First-principles data

[r²SCAN] B2O6Sr2Zn [No. 12]: ε_s = 11.8
[r2SCAN and r2SCAN+rVV10] GeS3Tl2 [No. 2]: ε_s = 20.2
[r2SCAN and HSE06] Sr3EuRhO6 [R-3c]: ε_s = 14.5
[r2SCAN and r2SCAN+rVV10] Ag2AsPS4 [No. 1]: ε_s = 8.8